First-principles data

- amorphous-phase InGaZnO₄, Ga atom (bonded to 5 O; to 6 O without the defect; 2.25 Å from the defect) at an O vacancy (charge 0; the missing O was bonded to 2 In, 1 Ga and 1 Zn; nearest metals In at 1.8 Å, Zn at 1.9 Å, Ga at 2.2 Å, In at 2.7 Å and Zn at 3.2 Å): LAK on r2SCAN geometries (remark: such values missed their lab check; a learned potential made the glass) quadrupole coupling C_Q of ⁷¹Ga 20.1 MHz
- amorphous-phase Ga₂O₃, Ga atom (bonded to 4 O; 3.28 Å from the defect) at an O vacancy holding one H (charge +1; as H on metal; the missing O was bonded to 3 Ga; nearest metals Ga at 1.8 Å, Ga at 1.8 Å, Ga at 2.6 Å, Ga at 3.1 Å and Ga at 3.4 Å): LAK on r2SCAN geometries (remark: such values missed their lab check; a learned potential made the glass) quadrupole coupling C_Q of ⁷¹Ga 22.5 MHz
- amorphous 3:1:2 indium-gallium-zinc oxide, Ga atom (bonded to 4 O; 2.94 Å from the defect) at an O vacancy (charge 0; the missing O was bonded to 2 In and 1 Ga; nearest metals In at 1.5 Å, In at 1.6 Å, Ga at 2.9 Å, Ga at 3.1 Å and In at 3.4 Å): r²SCAN (remark: such values missed their lab check; a learned potential made the glass; it may ionize in a larger cell; includes a lasting rearrangement of the glass) quadrupole coupling C_Q of ⁷¹Ga 16.0 MHz, field-gradient asymmetry η 0.08
- amorphous Ga-Zn mixed oxide with a molar Ga-to-Zn ratio of 1:5, Ga atom (bonded to 4 O; 3.37 Å from the defect) at interstitial H (charge -1; as H on metal; nearest metals Zn at 1.6 Å, Zn at 2.7 Å, Zn at 2.8 Å, Zn at 3.0 Å and Zn at 3.2 Å): HSE06 on r2SCAN geometries (remark: such values missed their lab check; a learned potential made the glass; usually not the lowest form at this charge; includes a lasting rearrangement of the glass) quadrupole coupling C_Q of ⁷¹Ga 16.2 MHz
- amorphous In-Ga oxide (In:Ga = 1:1), Ga atom (bonded to 5 O at 1.87 to 1.99 Å), defect-free, quenched sample 3: LAK on r2SCAN geometries (remark: such values missed their lab check; a learned potential made the glass) quadrupole coupling C_Q of ⁷¹Ga 11.0 MHz
- amorphous In-Ga mixed oxide with a molar In-to-Ga ratio of 1:2, Ga atom (bonded to 5 O; 2.93 Å from the defect) at interstitial H (charge -1; as a hydroxyl; nearest metals Ga at 2.5 Å, In at 2.6 Å, Ga at 2.6 Å, In at 2.8 Å and Ga at 2.9 Å): HSE06 on r2SCAN geometries (remark: such values missed their lab check; a learned potential made the glass; metals trap two of the electrons, and in HSE06 such forms are almost never as stable as charge +1; includes a lasting rearrangement of the glass) quadrupole coupling C_Q of ⁷¹Ga 20.2 MHz
- amorphous 1:3:6 indium-gallium-zinc oxide, Ga atom (bonded to 4 O at 1.80 to 1.90 Å), defect-free, quenched sample 4: LAK on r2SCAN geometries (remark: such values missed their lab check; a learned potential made the glass) quadrupole coupling C_Q of ⁷¹Ga -13.9 MHz
- amorphous Ga-Zn mixed oxide with a molar Ga-to-Zn ratio of 5:1, Ga atom (bonded to 4 O; 2.95 Å from the defect) at an O vacancy holding one H (charge +1; as H on metal; the missing O was bonded to 2 Ga and 1 Zn; nearest metals Ga at 1.9 Å, Ga at 2.0 Å, Ga at 3.2 Å, Ga at 3.3 Å and Zn at 3.5 Å): HSE06 on r2SCAN geometries (remark: such values missed their lab check; a learned potential made the glass) quadrupole coupling C_Q of ⁷¹Ga -10.8 MHz
- amorphous 1:2:1 indium-gallium-zinc oxide, Ga atom (bonded to 4 O; to 5 O without the defect; 2.42 Å from the defect) at an O vacancy holding two H (charge +2; as one H on metal and a hydroxyl; the missing O was bonded to 1 Ga and 3 Zn; nearest metals Zn at 1.8 Å, Zn at 1.9 Å, Zn at 2.1 Å, Ga at 2.4 Å and In at 3.4 Å): HSE06 on r2SCAN geometries (remark: such values missed their lab check; a learned potential made the glass) quadrupole coupling C_Q of ⁷¹Ga 28.7 MHz
- amorphous In-Ga-Zn oxide (In:Ga:Zn = 2:1:1), Ga atom (bonded to 4 O; 2.47 Å from the defect) at an O vacancy holding two H (charge 0; as two H on metals; the missing O was bonded to 1 In, 1 Ga and 2 Zn; nearest metals In at 1.9 Å, Ga at 2.0 Å, Zn at 2.1 Å, Zn at 2.2 Å and Zn at 3.6 Å): LAK on r2SCAN geometries (remark: such values missed their lab check; a learned potential made the glass) quadrupole coupling C_Q of ⁷¹Ga 13.3 MHz
- amorphous In-Ga-Zn oxide (In:Ga:Zn = 5:1:6), Ga atom (bonded to 4 O at 1.82 to 1.89 Å), defect-free, quenched sample 1: HSE06 on r2SCAN geometries (remark: such values missed their lab check; a learned potential made the glass) quadrupole coupling C_Q of ⁷¹Ga -21.0 MHz
- amorphous In-Ga-Zn oxide (In:Ga:Zn = 1:3:2), Ga atom (with a share of the trapped electrons; neighbours O at 1.90, 1.91 and 1.96 Å; nearest metal Zn at 2.43 Å; 1.75 Å from the defect) at an O vacancy holding one H (charge -1; as H on metal; the missing O was bonded to 2 Ga and 1 Zn; nearest metals Zn at 1.2 Å, Ga at 1.8 Å, Ga at 2.2 Å, Zn at 3.1 Å and Zn at 3.6 Å): LAK on r2SCAN geometries (remark: such values missed their lab check; a learned potential made the glass; metals trap two of the electrons, and in HSE06 such forms are almost never as stable as charge +1; includes a lasting rearrangement of the glass) quadrupole coupling C_Q of ⁷¹Ga -30.6 MHz, field-gradient asymmetry η 0.44
- amorphous 4:2:3 indium-gallium-zinc oxide, Ga atom (bonded to 5 O; 3.86 Å from the defect) at interstitial H (charge -1; as H on metal; nearest metals In at 1.8 Å, Ga at 2.3 Å, Ga at 2.7 Å, Zn at 2.8 Å and Zn at 3.0 Å): LAK on r2SCAN geometries (remark: such values missed their lab check; a learned potential made the glass; usually not the lowest form at this charge) quadrupole coupling C_Q of ⁷¹Ga 10.1 MHz
- amorphous 3:2:1 indium-gallium-zinc oxide, Ga atom (bonded to 6 O at 1.92 to 2.17 Å), defect-free, quenched sample 2: r2SCAN with semicore states (remark: such values missed their lab check; a learned potential made the glass) quadrupole coupling C_Q of ⁷¹Ga -7.2 MHz
- amorphous In-Ga-Zn oxide (In:Ga:Zn = 5:1:3), Ga atom (bonded to 4 O at 1.84 to 1.90 Å), defect-free, quenched sample 4: r²SCAN (remark: such values missed their lab check; a learned potential made the glass) quadrupole coupling C_Q of ⁷¹Ga -8.3 MHz, field-gradient asymmetry η 0.43